Computed values

At the rev-vdW-DF2 level, hexagonal close-packed iridium shows a density of states N(E) averaged over approximately EF ± 0.4 eV of 1.187 states/eV per atom.
At the TPSS level, CoIrSi2 (Pmc21) shows a density of states N(E) averaged over approximately EF ± 0.4 eV of 0.402 states/eV per atom.
At the PBE+D3(BJ) level, TaMoSe2S2 (P3m1) (4/4 SL) (remark: doubtful) shows a density of states N(E) averaged over approximately EF ± 0.4 eV of 0.367 states/eV per atom.
At the PBE level, PtNiRu2GeSi3 (Pm) (1/1 SL) shows a density of states N(E) averaged over approximately EF ± 0.4 eV of 0.297 states/eV per atom.
According to PBEsol, CuNiCo (Imm2) has a density of states N(E) averaged over approximately EF ± 0.4 eV of 1.122 states/eV per atom, a DOS spin polarization near EF of -69.16 % and a largest atomic spin magnetic moment of 1.634 Bohr magnetons.
According to PW91, InBAl2Sb2AsP (Pm) (2/2 SL) has a density of states N(E) averaged over approximately EF ± 0.4 eV of 0.076 states/eV per atom.
According to PBE, PtPdGeSi (Pmn21) (2/2 SL) has a density of states N(E) averaged over approximately EF ± 0.4 eV of 0.259 states/eV per atom.
According to r²SCAN, NiCo2Mn (P3m1) has a density of states N(E) averaged over approximately EF ± 0.4 eV of 0.823 states/eV per atom, a DOS spin polarization near EF of -49.98 % and a largest atomic spin magnetic moment of 3.059 Bohr magnetons.
According to TPSS, CrTiN2 (P4/mmm) has a density of states N(E) averaged over approximately EF ± 0.4 eV of 0.331 states/eV per atom, a DOS spin polarization near EF of -17.77 % and a largest atomic spin magnetic moment of 2.421 Bohr magnetons.
At the LDA level, TaNbCN (Pmm2) (1 + 1 superlattice) shows a density of states N(E) averaged over approximately EF ± 0.4 eV of 0.497 states/eV per atom.
According to PBE, AgTa (P4/nmm) has a density of states N(E) averaged over approximately EF ± 0.4 eV of 0.796 states/eV per atom.
According to r²SCAN, NiCoAsP (P3m1) (3/3 SL) has a density of states N(E) averaged over approximately EF ± 0.4 eV of 0.544 states/eV per atom.
According to r²SCAN, FeCo2Ni (P3m1) has a density of states N(E) averaged over approximately EF ± 0.4 eV of 0.697 states/eV per atom, a DOS spin polarization near EF of -62.80 % and a largest atomic spin magnetic moment of 2.768 Bohr magnetons.
At the PW91 level, MnNi (P-6m2) (remark: doubtful) shows a density of states N(E) averaged over approximately EF ± 0.4 eV of 1.579 states/eV per atom.
At the PBEsol level, Zr3HfC4 (Cmmm) shows a density of states N(E) averaged over approximately EF ± 0.4 eV of 0.160 states/eV per atom.
According to PBE, Ga2InAlN2As2 (Pmm2) (1/1 SL) has a density of states N(E) averaged over approximately EF ± 0.4 eV of 0.134 states/eV per atom.